DFT results

- P42/mnm SnO2(100)/I41/amd TaBO4(110): r2SCAN+rVV10 with HSE06 band edges E_v(SnO2) - E_v(TaBO4) -0.436 eV, E_c(SnO2) - E_c(TaBO4) -2.88 eV